tetragonal MgCd$_2$ZnTe$_4$ in I-4 by r2SCAN+rVV10 and r2SCAN → C11 56.2 GPa, C12 37.4 GPa, C13 37.5 GPa, C33 56.6 GPa, C44 21.4 GPa, C66 21.9 GPa